First-principles data

diamond cubic Si in Fd-3m, Pt on Si's site next to Zn on Si's site, charge -1, spin 1/2, about Cs symmetry, nucleus: Zn with 3 Si at 2.35 to 2.37 Å and 1 Pt at 2.54 Å, part of the defect, 2.54 Å from the atom with the most spin / r2SCAN on HSE06 geometries (remark: sensitive to the k-mesh) / CQ(⁶⁷Zn) 38.0 MHz / N↑ − N↓ in the atom's Voronoi cell 0.022 electrons
a-HfO2 (6.7 OH/nm²), surface Hf atom (bonded to 6 O, and to N of the adsorbate; 3.1 Å below the adsorbate-free surface's top heavy atom) beside the adsorbed product of the step O-H* + O-Hf(NMe2)3* → (O)2Hf(NMe2)2* + HNMe2 (earlier: Hf(NMe2)4 binds at O-H and loses NMe2 as HNMe2), at a coverage of 0.84/nm² / r2SCAN ΔSCF on r2SCAN+rVV10 geometries (remark: its lab check passed, but had no case like this; one small patch, and a learned potential made the glass; its calibration, in a metal, may not carry over; the product may have lower forms; less sure for a transition metal in a compound) / binding energy Eb of the hafnium 4f7/2 level with respect to the vacuum level of the surface without adsorbates (calibrated to one measured line) 20.65 eV
α-quartz SiO2 in P3221, Al on Si's site next to Hf on Si's site, charge 0, spin 1/2, about C1 symmetry, nucleus: O with 2 Si at 1.61 to 1.62 Å, 4.75 Å from the atom with the most spin / hybrid DFT (HSE06) (remark: HSE06, which gave the structure, may spread the hole too far) / principal component of A(¹⁷O) with the smallest absolute value 4.19 MHz / ¹⁷O principal hyperfine coupling constant (middle by magnitude) 4.26 MHz / largest-magnitude principal value of the ¹⁷O hyperfine tensor -9.40 MHz / core-polarization contribution to the ¹⁷O isotropic hyperfine coupling constant 3.74 MHz
the reaction TiCpCl3* → TiCpCl2* + Cl* on Al-terminated Al3Ti(110) precovered with 2.9 CH3CH(CH2)CH3 per nm², 1.4 nm² cell / RPBE//rev-vdW-DF2 (remark: the layer rearranges into a higher form than its reference, and a lower one may exist; the search may have missed a lower arrangement of the layer; any barrier to entering the layer is left out) / ETS relative to the gas-phase reactant 1.99 eV
Al1 In1 P2 in P-4m2, no. 115, Rh(In) defect, atoms exchanged with reservoirs of the pure elements / rev-vdW-DF2 with HSE06 band edges (remark: not checked against measurements) / defect formation energy with EF halfway between the VBM and CBM 1.35 eV / most stable charge state with the Fermi level at midgap 0.00 e
2H-AlN, O(N)–Ga(Al), charge 0, spin 1/2, about Cs symmetry, nucleus: Al with 4 N at 1.87 to 1.90 Å, 3.09 Å from the atom with the most spin, mean of 2 alike / r2SCAN on HSE06 geometries (remark: this charge is never the stable one) / e²qQ/h of ²⁷Al 1.96 MHz / N↑ − N↓ in the atom's Voronoi cell 0.009 electrons
amorphous indium gallium zinc oxide with an atomic ratio of In:Ga:Zn = 4:1:1, H atom (of a hydroxyl; nearest O at 0.984 and 1.89 Å; its O has In at 2.14 Å (which has 5 O), Zn at 2.21 Å (4 O), In at 2.27 Å (6 O)) at interstitial H (charge -1; as a hydroxyl; nearest metals In at 2.4 Å, Ga at 2.5 Å, In at 2.5 Å, In at 2.6 Å and Zn at 2.7 Å) / HSE06 on r2SCAN geometries (remark: such values missed their lab check, which had only other elements; a learned potential made the glass; it may ionize in a larger cell; metals trap two of the electrons, and in HSE06 such forms are almost never as stable as charge +1; includes a lasting rearrangement of the glass) / ²H QCC (C_Q) 0.234 MHz / EFG asymmetry parameter η 0.06
one Hf atom on free-standing monolayer 1H-MoSe2 with two neighbouring empty Se columns / RPBE on r2SCAN+rVV10 geometries (remark: not checked against measurements; leaving the opening costs more) / penetration barrier through the sheet from the landing site 1.04 eV
surface reaction N2O_ads → N2_ads + O_ads on Ir(111) with 7.8 × 10¹⁴ cm⁻² of preadsorbed CO, surface cell area 1.03 nm² / RPBE//rev-vdW-DF2 / reverse Ea relative to isolated adsorbed products 2.10 eV / ETS relative to the gas-phase reactant 1.16 eV / transition-state destabilization relative to the clean surface, both energies referenced to the gas (positive = less stable) 0.86 eV
gas-phase oxidative addition Cu(hfac) + HI → CuH(hfac)I, hfac: hexafluoroacetylacetonate / r2SCAN-D4//ωB97X-D3(BJ) (remark: the same calculation in ωB97M-V missed its lab check on transition metals' reaction enthalpies; a species has a lower, rearranged form; a species is a high-lying triplet, not what would really form) / enthalpy change of the reaction at 298 K 55.4 kJ mol⁻¹
In1 P1 in F-43m, no. 216, P recoil, E_PKA = 14.3 eV, one run, T = 0 K, 144 atoms, CN = 4 (In), initial velocity along [-0.2 -1 -0.57], 29° off the PKA→bonded neighbor vector, impact parameter b = 1.2 Å to In 2.2 Å ahead / r2SCAN molecular dynamics / time at which the potential energy reaches its maximum 192.9 fs / PKA displacement magnitude Δr at maximum E_pot 3.89 Å / d_min(In–In) reached in the cell 2.68 Å / shortest In-P interatomic distance in the supercell during the trajectory 1.80 Å / d_min(P–P) reached in the cell 1.85 Å
(0001)-oriented hexagonal La2O3 with a hydroxylated surface carrying 10.0 OH sites per nm², Zr atom (in C4H13N2OZr; bonded to 2 N and O, and to 3 O of the surface) of the adsorbed product of the step O-Zr(NMe2)3* + H2O → O-Zr(NMe2)2(OH)* + HNMe2 (earlier: Zr(NMe2)4 binds at O-H and loses NMe2 as HNMe2), at a coverage of 0.83/nm² / r2SCAN ΔSCF on r2SCAN+rVV10 geometries (remark: its lab check passed, but had no case like this; one of several forms of this termination; the surface is metastable, as it has a lower form; its calibration, in a metal, may not carry over; the product may have lower forms; a little less sure, as it converged slowly; less sure for a transition metal in a compound) / binding energy Eb of the zirconium 3d5/2 level with respect to the vacuum level of the surface without adsorbates (calibrated to one measured line) 184.17 eV